{"compound": "hexagonal Ti(0001)/cubic CoSi2(111) stack", "method": "r²SCAN+rVV10", "work per unit area to separate the interface into two free surfaces [J m⁻²]": 4.52, "shortest interatomic distance across the interface [angstrom]": 2.45, "contact potential difference Φ(film) − Φ(substrate) [eV]": -0.38}
{"compound": "cubic TiC(100)/orthorhombic BaI2(100) stack", "method": "r²SCAN+rVV10", "remark": "this method failed a lab check: work of separation", "work per unit area to separate the interface into two free surfaces [J m⁻²]": 0.29}